DFT results

formula	space group	method	real part of the relative permittivity at 633 nm	imaginary part of the dielectric constant at a wavelength of 633 nm
D022 TaPd3	I4/mmm	r2SCAN meta-GGA	17	25
YAuZn2	#63	r2SCAN meta-GGA	-4.6	15
WCo3	#187	r2SCAN meta-GGA	-15	38
Sc2Zr2Zn	I4/mmm	r2SCAN meta-GGA	-6.3	14
BaPdZn	#194	r2SCAN meta-GGA	-5.6	14
SrPd4SbAs2	#123	r2SCAN meta-GGA	-2.4	10
Ba2NiSn3	#69	r2SCAN meta-GGA	4.5	11
Sc3Ru2Ag	#123	r2SCAN meta-GGA	-0.50	13
Zr3GaC2	P63/mmc	r2SCAN meta-GGA	5.3	18
VW3Cr4	#123	r2SCAN meta-GGA	5.6	36
RuRh6Pd	#123	r2SCAN meta-GGA	-37	33
HfAuZn	#187	r2SCAN meta-GGA	-2.7	19
CaPt4Sb2	#136	r2SCAN meta-GGA	-1.0	15
Sc2SnSe	#59	r2SCAN meta-GGA	2.7	16
Sc4Mg5Pd2	#10	r2SCAN meta-GGA	-6.9	12
LuCuGa2	Cmcm	r2SCAN meta-GGA	2.7	27
HfTiSi4	#38	r2SCAN meta-GGA	11	24
TiPd6Au2	#12	r2SCAN meta-GGA	-8.1	29
La3Mg2Ga9	#71	r2SCAN meta-GGA	-0.92	28
YCu2Al4	#62	r2SCAN meta-GGA	7.1	27
YCoIn4Ga	#123	r2SCAN meta-GGA	3.7	36
Zr4PN3	#194	r2SCAN meta-GGA	-20	21
YZr5	#189	r2SCAN meta-GGA	-1.5	32
Ba2Mg4Sn3Sb	#115	r2SCAN meta-GGA	14	14